Computed values

## Si2CGe (Pmn21)
GFN1-xTB (tight binding) results
mean density of states in a window of roughly ±0.4 eV centred on EF: 0.064 states/eV per atom

## B2CTe (R3m), As_Te center, 25% As
rSCAN results
mean density of states in a window of roughly ±0.4 eV centred on EF: 0.162 states/eV per atom